Ti5TaIr2 (P-4m2)
functional: DFT-r2SCAN
atomic volume: 16 Å³/atom

orthorhombic Nb2Sr2O7 (Cmcm)
functional: DFT-HSE06
calculated E_g^dir: 3.82 eV
calculated energy gap including spin-orbit interaction: 3.81 eV
observed: Nb2Sr2O7 (layered perovskite, Cmc21): band gap = 3.9 eV; Nb2Sr2O7 (phase not stated): band gap = 3.9 eV (indirect, with tail to 3.4 eV, photoelectrolysis quantum efficiency)

tetragonal URb2S2Br2 (I4/mmm)
functional: r2SCAN+rVV10
nearest-neighbour U–S distance: 2.63 Å
nearest-neighbour U–Br distance: 2.91 Å
nearest-neighbour Rb–Br distance: 3.41 Å

orthorhombic Zn5Pd7Y (Imm2)
functional: DFT-r2SCAN
orbital-resolved DOS at E_F for Y 4d (eV⁻¹ per Y atom): 0.41
orbital-resolved DOS at E_F for Pd 4d (eV⁻¹ per Pd atom): 0.20
orbital-resolved DOS at E_F for Zn 3d (eV⁻¹ per Zn atom): 0.009

tetragonal Np2Rb3O5F2 (I4/mmm)
functional: DFT-r2SCAN
electron mass m* in the basal (ab) plane: 3.5 m0

tetragonal HgFe13Pr6 (I4/mcm)
functional: DFT-r2SCAN
orbital-resolved DOS at E_F for Pr 5d (eV⁻¹ per Pr atom): 0.93
orbital-resolved DOS at E_F for Fe 3d (eV⁻¹ per Fe atom): 0.52
orbital-resolved DOS at E_F for Hg 5d (eV⁻¹ per Hg atom): 0.019

tetragonal AlFeRu2 (P4/mmm)
functional: DFT-r2SCAN
maximum sphere-projected spin moment: 2.97 Bohr magnetons

monoclinic Rh2GeSi (P2_1/m)
functional: DFT-r2SCAN
N(E_F): 0.41 per eV per atom

tetragonal Sn4PtIr3La2 (P-4m2)
functional: DFT-r2SCAN
number of 5d electrons per platinum atom in filled states: 9.0
occupied Pt 5d band center relative to the Fermi level: -3.57 eV
number of 5s electrons per tin atom in filled states: 1.3
occupied Sn 5s band center relative to the Fermi level: -8.05 eV
number of 5p electrons per tin atom in filled states: 2.6
occupied Sn 5p band center relative to the Fermi level: -3.47 eV

cubic Be3Ca2Cs2F12 (P2_13)
functional: r2SCAN + spin-orbit coupling
valence-band spin splitting: 5 meV
energy separation of the spin-split conduction bands: 0.00 meV

tetragonal Cs2SbBr5 (I4mm)
functional: r2SCAN+rVV10
ab-plane hole mass: 1.2 m0

BaScMgBi2 (I-4m2)
functional: r2SCAN+rVV10
magnitude of the Sc quadrupole coupling constant: 1.69 MHz
frequency of the uppermost Sc NQR line: 0.360 MHz
principal EFG component V_zz at the Mg site: 0.94 ×10²¹ V/m²
magnesium electric field gradient (EFG) asymmetry parameter: 0.02
magnitude of the Mg quadrupole coupling constant: 4.53 MHz
frequency of the uppermost Mg NQR line: 1.36 MHz